[r2SCAN+rVV10] Bi6YSb4As3 in R3, No. 146: net magnetic moment = 0.00 μB per atom
[r2SCAN, of the electrons alone, at long wavelengths] CsBa2GeO4F in I4/mcm: birefringence = 0.037, refractive index = 1.806
[r2SCAN+rVV10] CuSb2 in Fm-3m, (210) surface: surface energy = 0.46 J/m²
[r2SCAN+U] WUO6 in P1, No. 1: shear modulus = 45 GPa, Young's modulus = 91 GPa